Calculations on an O atom (bonded to 1 In, 1 Ga and 2 Zn at 1.90 to 2.29 Å) in low-density a-InGaZnO4 (ρ = 4.75 g/cm³) (non-defective cell, melt-quench realization 8) with DFT (r2SCAN) (remark: such values missed their lab check; a learned potential made the glass) yield an oxygen-17 quadrupolar coupling C_Q of -2.38 MHz and a quadrupolar asymmetry parameter η_Q of 0.74.

Calculations on an O atom (bonded to 2 In and 2 Ga; 2.82 Å from the defect) at an O vacancy holding one H (charge +1; as H on metal; the missing O was bonded to 3 In; nearest metals In at 2.0 Å, In at 2.2 Å, In at 2.5 Å, Ga at 3.4 Å and In at 3.4 Å) in amorphous In-Ga-O with In:Ga = 1:1 with HSE06 on r²SCAN geometries (remark: such values missed their lab check; a learned potential made the glass) yield an oxygen-17 quadrupolar coupling C_Q of 2.70 MHz.

Calculations on an O atom (bonded to 3 Ga; 3.66 Å from the defect) at interstitial H (charge -1; as a hydroxyl; nearest metals Ga at 2.5 Å, Zn at 2.5 Å, Ga at 2.6 Å, In at 3.0 Å and Zn at 3.4 Å) in a-In–Ga–Zn–O with cation ratio In:Ga:Zn = 1:3:2 with LAK on r²SCAN geometries (remark: such values missed their lab check; a learned potential made the glass; metals trap two of the electrons, and in HSE06 such forms are almost never as stable as charge +1) yield an oxygen-17 quadrupolar coupling C_Q of 4.96 MHz.

With HSE06 on r²SCAN geometries, we obtain for an O atom (bonded to 4 Zn; 3.26 Å from the defect) (the higher in coupling of 2 such) at an O vacancy holding one H (charge -1; as H on metal; the missing O was bonded to 1 In and 3 Zn; nearest metals Zn at 1.5 Å, Zn at 2.0 Å, Zn at 2.1 Å, In at 2.1 Å and In at 3.5 Å) in amorphous In-Zn-O with In:Zn = 1:3 (remark: such values missed their lab check; a learned potential made the glass; it may ionize in a larger cell; metals trap two of the electrons, and in HSE06 such forms are almost never as stable as charge +1) an oxygen-17 quadrupolar coupling C_Q of 1.77 MHz.

With DFT (r2SCAN), we obtain for an O atom (bonded to 1 In and 2 Ga at 1.84 to 2.22 Å) in a-In–Ga–Zn–O with cation ratio In:Ga:Zn = 3:1:1 (non-defective cell, melt-quench realization 2) (remark: such values missed their lab check; a learned potential made the glass) an oxygen-17 quadrupolar coupling C_Q of 3.33 MHz and a quadrupolar asymmetry parameter η_Q of 0.64.

Calculations on an O atom (bonded to 2 In and 1 Zn at 1.87 to 2.08 Å) in a-In–Ga–Zn–O with cation ratio In:Ga:Zn = 4:2:3 (non-defective cell, melt-quench realization 2) with LAK on r²SCAN geometries (remark: such values missed their lab check; a learned potential made the glass) yield an oxygen-17 quadrupolar coupling C_Q of 4.29 MHz.

With LAK on r²SCAN geometries, we obtain for an O atom (of a hydroxyl; neighbours In at 2.18 Å (which has 6 O), In at 2.21 Å (5 O), In at 2.24 Å (6 O); H at 0.988 Å; 0.99 Å from the defect) at interstitial H (charge +1; as a hydroxyl; nearest metals In at 2.5 Å, In at 2.6 Å, In at 2.8 Å, In at 2.9 Å and In at 2.9 Å) in amorphous In-Ga-O with In:Ga = 3:1 (remark: such values missed their lab check; a learned potential made the glass) an oxygen-17 quadrupolar coupling C_Q of -5.24 MHz and a quadrupolar asymmetry parameter η_Q of 0.24.

With LAK on r²SCAN geometries, we obtain for an O atom (bonded to 2 In and 1 Ga at 1.84 to 2.14 Å) in a-In–Ga–Zn–O with cation ratio In:Ga:Zn = 2:2:1 (non-defective cell, melt-quench realization 8) (remark: such values missed their lab check; a learned potential made the glass) an oxygen-17 quadrupolar coupling C_Q of 4.83 MHz.